Computed values

We ran ωB97M-V//r²SCAN+rVV10 with a CCSD(T) cluster correction on the ligand transfer F* + BI3 → I* + BFI2, which hands I to a top Si atom (originally bonded to 3 O and 1 F) on α-cristobalite SiO2(101) with 4.9 × 10¹⁴ F atoms per cm² (surface area of 1.63 nm² per cell) (remark: r2SCAN+rVV10 missed its lab check on barriers) and found that its reaction barrier with respect to the adsorbed reactant is 1.66 eV, its transition-state energy relative to the separated reactants is 1.23 eV, its reverse barrier from the adsorbed products is 1.56 eV and its Ea,overall (largest rise from any state to a later one, incl. desorption) is 1.66 eV.